First-principles data

GGA-PBEsol run on single Ir adatom on Ir(111) with 3% in-plane biaxial tension (remark: the same calculation in r2SCAN+rVV10 missed its lab check on metal adatoms) finished: adsorption energy from the free atom (negative if bound) = -6.780 eV
RPBE run on isolated Au atom on TiN(111) precovered with 1 ML of NH at the next-layer N positions (remark: the same calculation in r2SCAN+rVV10 missed its lab check on metal adatoms; an idealized termination) finished: adsorption energy from the free atom (negative if bound) = -1.132 eV
GGA-PBEsol run on a single Al adatom on one layer of pseudomorphic Al on Ru(0001) (remark: the same calculation in r2SCAN+rVV10 missed its lab check on metal adatoms; the added element's arrangement is assumed) finished: adsorption energy from the free atom (negative if bound) = -2.841 eV
rev-vdW-DF2 run on isolated Si adatom on the bare AlN(10-10) surface (remark: not checked against measurements) finished: adsorption energy from the free atom (negative if bound) = -3.414 eV
r2SCAN+rVV10 run on a single Ni adatom on Cu(111) (remark: this method missed its lab check on metal adatoms) finished: adsorption energy from the free atom (negative if bound) = -3.138 eV
RPBE run on single Mo adatom on Mo(110) with 3% in-plane biaxial tension (remark: the same calculation in r2SCAN+rVV10 missed its lab check on metal adatoms) finished: adsorption energy from the free atom (negative if bound) = -4.778 eV
RPBE run on isolated Cu adatom on Co(0001) with 25% Ga in the top layer (remark: the same calculation in r2SCAN+rVV10 missed its lab check on metal adatoms; the added element's arrangement is assumed) finished: adsorption energy from the free atom (negative if bound) = -2.437 eV
rev-vdW-DF2 run on a single P adatom on bare θ-TaN(0001), ending in Ta (remark: not checked against measurements) finished: adsorption energy from the free atom (negative if bound) = -6.158 eV
r2SCAN+rVV10 run on isolated Mn adatom on Ta(110) (remark: this method missed its lab check on metal adatoms) finished: adsorption energy from the free atom (negative if bound) = -3.480 eV
r2SCAN+rVV10 run on isolated Rh adatom on W(110) (remark: this method missed its lab check on metal adatoms) finished: adsorption energy from the free atom (negative if bound) = -6.410 eV
r2SCAN+rVV10 run on single H atom adsorbed on the pristine β-Si3N4(0001) surface (remark: not checked against measurements; the surface is metastable, as it has a lower form) finished: adsorption energy from the free atom (negative if bound) = -3.401 eV
RPBE run on a single Rh adatom on bare WC(0001), ending in W (remark: the same calculation in r2SCAN+rVV10 missed its lab check on metal adatoms) finished: adsorption energy from the free atom (negative if bound) = -5.334 eV
GGA-PBEsol run on a single Rh adatom on Rh(111) with Mn in a quarter of its top layer (remark: the same calculation in r2SCAN+rVV10 missed its lab check on metal adatoms; the added element's arrangement is assumed) finished: adsorption energy from the free atom (negative if bound) = -5.179 eV
r2SCAN+rVV10 run on isolated Cu adatom on the bare GaN(10-10) surface (remark: this method missed its lab check on metal adatoms) finished: adsorption energy from the free atom (negative if bound) = -2.539 eV
RPBE run on a single Al adatom on Ti(0001) (remark: the same calculation in r2SCAN+rVV10 missed its lab check on metal adatoms) finished: adsorption energy from the free atom (negative if bound) = -3.258 eV